formula	symmetry	method	result
AgBr₅ClCs₂Ge	I4mm	HSE03	mean atomic volume 32 Å^3/atom
Ti2WMoCo8	P3m1	EAM (force field)	C44 49.87 GPa; Poisson's ratio (Hill) 0.337; longitudinal sound velocity v_l (polycrystalline) 5.352 km s⁻¹; S-wave velocity of the polycrystalline material 2.654 km s⁻¹; θ_D from the mean sound velocity 377.4 K
O₃SnZn	P4/mbm	TASK	orientationally averaged effective hole mass (harmonic average) 1.585 m0; median photon energy of the optical transitions 9.628 eV
As₂O₂S	C2	r2SCAN+D3(BJ)	CBM effective mass 0.76 m0